First-principles data

[DD-PBE0 on HSE06 geometries] alpha-quartz SiO₂, Si-site Nb (NbSi), charge -1, spin 1, about C2 symmetry, nucleus: O with 2 Si at 1.60 to 1.63 Å, 3.52 Å from the atom with the most spin, mean of 2 alike: ¹⁷O A_iso = -2.02 MHz, anisotropic part b of the ¹⁷O hyperfine interaction (A∥ = a_iso + 2b) = -0.33 MHz, ¹⁷O quadrupolar coupling constant C_Q = -5.41 MHz, integrated spin magnetization in the atom's Voronoi volume = 0.009 electrons